First-principles data

[r²SCAN] Y₂PdAu₃Ga₄ (P4̄m2), neutral native Pd interstitial, 30-atom cell: N(E) within ~0.4 eV of E_F = 0.418 states/eV per atom
[PBEsol] FeCo₂S₄ (I4₁/amd), Cr substitutional on Fe, 1 in 4: N(E) within ~0.4 eV of E_F = 0.735 states/eV per atom
[optB88-vdW] Ta₇PbW₈ (C2/m), far pair: N(E) within ~0.4 eV of E_F = 0.702 states/eV per atom
[r²SCAN] L12 Fe₃Pt (Pm3̄m), Bi substitutional on Pt, 1 in 8: N(E) within ~0.4 eV of E_F = 0.858 states/eV per atom, spin polarization ratio near the Fermi energy = -72.03 %, highest spin magnetic moment among all atomic sites = 3.070 μ_B